Formula; Symmetry; Case; Theory; Remark; Result
the first transition state in the aqueous cleavage of the Sc-O bond of Sc(OH)2(H2O)-OSi(OH)3 (a cluster model of a silicate of Sc) by HF2⁻; -; "3 further explicit waters, etchant at 1 mol/L, a path on which the metal first binds the new group; at this point: Sc-F forms"; ωB97M-V/SMD//B3LYP-D4; -; "Wiberg bond order (WBO) of the scandium–oxygen bond to the leaving group 0.65; IAO charge on the central Sc atom 1.35 e; IAO charge on the leaving O -1.01 e; Sc-F Wiberg bond order (forming bond) 0.15"
clean TiN(100); -; one impact of a neutral 25 eV H atom, normal incidence, aimed 0.1 Å from the highest Ti atom, along a line passing 0.10 Å from Ti 0.2 Å below the top and 0.10 Å from N 2.2 Å below the top, slab at 0 K, depths measured down from the host's highest atom, negative above it; r2SCAN molecular dynamics; "the pseudopotentials make the closest collision's repulsion too high; one trajectory, not a mean; leaves out the loss to the electrons, which may be larger"; "E_kin of the slab at 0.1 fs 0.00 eV; E_kin of the slab at 1 fs 0.00 eV; E_kin of the slab at 1.9 fs 0.01 eV; E_kin of the slab at 2.8 fs 0.01 eV; E_kin of the slab at 3.5 fs 0.40 eV; E_kin of the slab at 4.5 fs 1.57 eV"
MnCl2 (10-14); -; reaction Mn(PF3)* + PF3(g) → Mn(PF3)2* at a top Mn atom (originally bonded to 5 Cl), simulation cell with a 1.58 nm² cross-section parallel to the surface; r2SCAN+rVV10; "not checked against measurements; a state may be metastable"; reaction energy of the ligand's uptake 0.24 eV
Al2SbAs; P-4m2, #115; silicon in an interstitial position, chemically ordered alloy; HSE; "a further charge may be stable; a lower state may be missing; this method missed its lab check"; "maximum stable charge state 2 e; lowest value of q among the stable charge states 0.00 e"
O vacancy with added S near the HfO2/Si(001) interface; -; 0.3 Å inside the amorphous HfO2 layer from interface 1, the top (001) Si face; TASK; "one site in one model; shallow levels aren't counted; includes a wider rearrangement of the stack"; "stable defect charge at EF − EV = 0, with EV that of Si 2 e; stable charge q with the Fermi energy at the bottom of the Si conduction band 0.00 e"
β-Ga2O3; C2/m, #12; silver at the gallium position, charge +1, spin 1/2, on the Ga site with 6 O at a mean 2.00 Å, about C1 symmetry, nucleus: Ga with 6 O at 1.93 to 2.04 Å, 4.97 Å from the atom with the most spin; r2SCAN on HSE06 geometries; -; "nuclear quadrupole coupling constant (NQCC) of gallium-69 10.5 MHz; Voronoi spin population of the atom -0.001 electrons"
indium gallium oxide (amorphous, 1 In per 2 Ga); -; "O atom (bonded to 3 Ga; 3.80 Å from the defect) at interstitial H (charge -1; as a hydroxyl; nearest metals Ga at 2.4 Å, Ga at 2.6 Å, In at 2.7 Å, Ga at 2.9 Å and In at 2.9 Å)"; HSE06 on r2SCAN geometries; "such values missed their lab check; a learned potential made the glass; metals trap two of the electrons, and in HSE06 such forms are almost never as stable as charge +1; includes a lasting rearrangement of the glass"; ¹⁷O quadrupole coupling constant (C_Q) 4.84 MHz
the reaction Ru(acac)2(CO)2* → Ru(CH3C(O)CC(CH3)O)(acac)(CO)2* + H* on Al-terminated RuAl(100) precovered with 1.9 CH3CH(CH2)CH3 per nm²; -; 1.61 nm² cell, acac: acetylacetonate; optB88-vdW//rev-vdW-DF2; the same calculation in rev-vdW-DF2 missed its lab check on clean surfaces' barriers; "Ea from the adsorbed reactant 1.27 eV; transition-state destabilization relative to the clean surface, both energies referenced to the gas (positive = less stable) -0.27 eV"
(0001) face of β-Si3N4 bearing 6.0 NH2 and 6.0 NH per 100 Å²; -; "reaction N-SiH2I* + NH2 → N-SiH2(NH2)* + I (ligand's substitution by a radical; following N-H* + SiH2I2 → N-SiH2I* + HI; the grafted Si is bonded to one NH of the surface), calculated in a cell of 1.50 square nanometers"; r2SCAN+rVV10; "not checked against measurements; no saddle was found; the products apart lie too high, without the free I atom's spin-orbit coupling"; overall barrier height including desorption, max(Ej − Ei) over all states i and later states j 0.47 eV
AlN(0001) slab with a mixed top termination of 75% Al–NH2 and 25% Al–NH3; -; "O atom (in CO2; bonded to C; accepting an H bond from N) of reacted CO2 (turned into CH2NO2 (with NH2 from the slab, on Al)), coverage = 1.00/nm2"; HSE06 ΔSCF on r2SCAN+rVV10 geometries; "not checked against measurements; the slab has an unscreened polarization field; other products may be lower"; O 1s binding energy minus that of O bonded to C in gaseous CO2 -6.01 eV
V_Al near the Al2O3/Al0.25Ga0.75N(0001) interface; -; in Al0.25Ga0.75N, 0.8 Å from interface 1 (Al0.25Ga0.75N (0001), Ga face, against Al2O3), 3 N + 1 O neighbours; TASK; "one site in one model; a broken-symmetry spin state; the same calculation in HSE06 missed its lab check"; effective correlation energy U for defect charge q = -1 0.73 eV
the gas-phase ligand exchange SiCl(CH3)3 + GeH4 → SiH(CH3)3 + GeH3Cl; -; -; ωB97M-V//ωB97X-D3(BJ); -; "Eckart tunneling correction factor for the highest transition state at 100 °C 1; Eckart tunneling correction factor for the highest transition state at 200 °C 1; Eckart tunneling correction factor for the highest transition state at 300 °C 1; Eckart tunneling correction factor for the highest transition state at 400 °C 1"